{"formula": "InAgP2Se5S", "sg": "P1, #1", "xc": "RS-DDH", "calculated band gap [eV]": 1.71}
{"formula": "AlW2", "sg": "I4/mmm, #139", "case": "fixed V2Al cell", "xc": "DFT-HSE06", "calculated band gap [eV]": 0.00}
{"formula": "TaAg3Te4", "sg": "P-43m, #215", "xc": "DFT-HSE06", "calculated band gap [eV]": 1.96}
{"formula": "AlZr2N", "sg": "R3m, #160", "xc": "DFT (LDA)", "calculated band gap [eV]": 0.00}